{"formula": "ZrGeSi4N8", "sg": "Pm", "xc": "PBE", "mean electron effective mass [electron masses]": 0.69}